DFT results

1. amorphous indium gallium zinc oxide with an atomic ratio of In:Ga:Zn = 4:1:1, In atom (bonded to 6 O; 4.00 Å from the defect) at an O vacancy (charge 0; the missing O was bonded to 3 In and 1 Zn; nearest metals In at 1.7 Å, In at 2.1 Å, Zn at 2.3 Å, In at 2.4 Å and Zn at 3.3 Å): LAK on r2SCAN geometries (remark: such values missed their lab check, which had only other elements; a learned potential made the glass; it may ionize in a larger cell) ¹¹⁵In NMR quadrupolar coupling parameter C_Q 205 MHz
2. amorphous indium gallium zinc oxide with an atomic ratio of In:Ga:Zn = 2:1:1, In atom (bonded to 6 O at 2.16 to 2.29 Å), quenched structure 2, no defects: HSE06 on r2SCAN geometries (remark: such values missed their lab check, which had only other elements; a learned potential made the glass) ¹¹⁵In NMR quadrupolar coupling parameter C_Q 140 MHz
3. amorphous indium gallium zinc oxide with an atomic ratio of In:Ga:Zn = 5:1:3, In atom (bonded to 5 O; 3.58 Å from the defect) at an O vacancy holding two H (charge 0; as two H on metals; the missing O was bonded to 3 In and 1 Zn; nearest metals In at 1.9 Å, In at 2.5 Å, In at 2.5 Å, Zn at 2.6 Å and In at 3.6 Å): LAK on r2SCAN geometries (remark: such values missed their lab check, which had only other elements; a learned potential made the glass) ¹¹⁵In NMR quadrupolar coupling parameter C_Q -185 MHz
4. amorphous indium gallium oxide with an atomic In:Ga ratio of 1:1, In atom (bonded to 4 O at 2.02 to 2.09 Å), quenched structure 1, no defects: HSE06 on r2SCAN geometries (remark: such values missed their lab check, which had only other elements; a learned potential made the glass) ¹¹⁵In NMR quadrupolar coupling parameter C_Q 268 MHz
5. amorphous indium gallium zinc oxide with an atomic ratio of In:Ga:Zn = 3:1:2, In atom (bonded to 5 O; 3.74 Å from the defect) at an O vacancy holding one H (charge -1; as H on metal; the missing O was bonded to 4 In; nearest metals In at 1.9 Å, In at 2.0 Å, In at 2.3 Å, In at 2.3 Å and Ga at 3.5 Å): r²SCAN (remark: such values missed their lab check, which had only other elements; a learned potential made the glass; metals trap two of the electrons, and in HSE06 such forms are almost never as stable as charge +1) ¹¹⁵In NMR quadrupolar coupling parameter C_Q 111 MHz, quadrupole asymmetry parameter η 0.82
6. reduced-density amorphous InGaZnO₄ (ρ = 5.53 g cm⁻³), In atom (neighbours O at 2.15, 2.18, 2.20, 2.23 and 2.33 Å; H at 1.84 Å; nearest metal In at 3.15 Å; 1.84 Å from the defect) at interstitial H (charge -1; as H on metal; nearest metals In at 1.8 Å, In at 2.3 Å, Ga at 3.2 Å, Zn at 3.5 Å and Ga at 3.5 Å): HSE06 on r2SCAN geometries (remark: such values missed their lab check, which had only other elements; a learned potential made the glass; usually not the lowest form at this charge) ¹¹⁵In NMR quadrupolar coupling parameter C_Q -140 MHz, quadrupole asymmetry parameter η 0.41
7. amorphous indium gallium zinc oxide with an atomic ratio of In:Ga:Zn = 10:1:1, In atom (bonded to 5 O at 2.05 to 2.37 Å), quenched structure 3, no defects: r²SCAN (remark: such values missed their lab check, which had only other elements; a learned potential made the glass) ¹¹⁵In NMR quadrupolar coupling parameter C_Q -132 MHz, quadrupole asymmetry parameter η 0.75
8. amorphous indium gallium oxide with an atomic In:Ga ratio of 3:1, In atom (bonded to 6 O; 3.54 Å from the defect) at interstitial H (charge -1; as a hydroxyl; nearest metals In at 2.6 Å, In at 2.6 Å, In at 2.7 Å, Ga at 2.8 Å and Ga at 2.9 Å): LAK on r2SCAN geometries (remark: such values missed their lab check, which had only other elements; a learned potential made the glass; it may ionize in a larger cell; metals trap two of the electrons, and in HSE06 such forms are almost never as stable as charge +1) ¹¹⁵In NMR quadrupolar coupling parameter C_Q -109 MHz